PBEsol predicts that ZnCaGeS4 [I-4] has a Debye temperature derived from elastic moduli of 297.7 K. PBEsol predicts that MgI2 [I-42d] has a static dielectric constant of 5. r2SCAN gives BaMgAg2In2 [P-3m1] a ρ × λ parallel to the c axis of 73.33 10⁻¹⁶ Ω m². r2SCAN predicts that Li2LuO6I [R-3] (at 8 GPa) has a static dielectric constant of 12. PBEsol predicts that ordered Mo0.5W0.5Si2 [Cmmm] has an atomic volume of 13 Å^3/atom. LDA predicts that chalcopyrite BeSiN2 [I-42d] has a computed lowest direct band-gap energy E_dir of 3.468 eV. r2SCAN gives Sc3N2 [P-3m1] (remark: without LO-TO splitting) a highest Γ-point phonon frequency of 541 cm-1. PET-MAD-S 1.6 (machine-learned potential) predicts that W5Sc [Cmmm] has an enthalpy of formation of 0.0 eV atom⁻¹. DD-PBE0 gives zinc blende MgSe [F-43m] a computed energy gap of 4.0 eV. In experiments on MgSe (F-43m), the band gap is 4.05 eV (zinc blende, 300 K). LDA gives CuZnLaCa [P3m1] (remark: doubtful) an avg. Fermi velocity vF of 2.437 10⁵ m/s. BEEF-vdW predicts that NiSn2F6 [P-3] has an arithmetic mean of the Voigt and Reuss shear moduli of 14.53 GPa, a Young's modulus (Voigt–Reuss–Hill average) of 35.87 GPa, an elastic modulus C11 of 70.02 GPa, an elastic modulus C12 of 23.00 GPa, an elastic modulus C13 of 6.52 GPa and an elastic modulus C33 of 24.14 GPa. r2SCAN predicts that Rh7Ta [Fm-3m] has an atomic volume of 14 Å^3/atom. rVV10 predicts that Zn2Pb3S5 [R3m] has a lowest optical-branch frequency at the BZ center (negative for an imaginary mode) of 23.05 cm-1. PBEsol predicts that In2Cu3 [P-3m1] (on the lattice of Ag3In2) has a ρ × λ parallel to the c axis of 16.05 10⁻¹⁶ Ω m². rev-vdW-DF2 predicts that trigonal Se [P3121] (remark: doubtful: two programs disagree under rev-vdW-DF2) has a computed energy gap of 0.5 eV. In experiments on it, the band gap is 1.74 eV (hexagonal, 300 K, direct). PBEsol+DMFT gives L10 FeNi (-3% uniaxial strain along [100]) a highest long-lived on-site d-electron moment in the paramagnetic (PM) phase of 2.143 μB and an instantaneous d-shell moment (maximum over sites) of 2.535 μB. HSE06 predicts that HgRb4P2 [R-3m] (remark: without LO-TO splitting) has a highest Γ-point phonon frequency of 325 cm-1. AM05 gives MgCd2Hg2Te5 [R3m] an atomic volume of 35 Å^3/atom. r2SCAN+D3(BJ)-ATM predicts that AlGa2In3As6 [C222] has a reciprocal of the direction-averaged inverse hole effective mass of 0.110 m_0. r2SCAN+SOC predicts that In2ScBa [P4/mmm] has a computed energy gap of 0.0 eV. mTASK gives MoIr4Al3 [P4/mmm] a density of states N(E) averaged over approximately EF ± 0.2 eV of 0.607 states/eV per atom. PBEsol predicts that Nb2WTa2C5 [P3m1] has a lowest optical-branch frequency at the BZ center (negative for an imaginary mode) of 59.69 cm-1, a phonon-limited basal-plane resistivity at 300 K of 42.06 uOhm cm, a λep of 1.136 and a mean free path of electrons at 300 K of 1.910 nm. PBEsol+DMFT gives TiRuFeAl [I-4m2] a computed energy gap of 0.0 eV. HSE06 predicts that BiZn3Sr3As2H3 [R3] has a lattice parameter a of 7.492 Å, a cell length c of 14.87 Å, a ρ of 5.657 g/cm³, a mean distance to the closest neighbouring atom of 2.133 Å, a shortest Sr–neighbor distance in the first coordination shell of 2.504 Å and a largest Sr–ligand distance in the first coordination shell of 2.583 Å.